First-principles data

Formula  Symmetry  System  Functional  Work function [eV]
ZrCuSi2  P4/nmm  (001) surface, ending in 2 Cu over Si  r²SCAN  4.6